formula & symmetry & functional & density [g/cm³] & cohesive energy [eV/atom] \\
\hline
Na8Mg9Al6SiP16 & P1 & DFT (r2SCAN) & 2.17 & 3.37 \\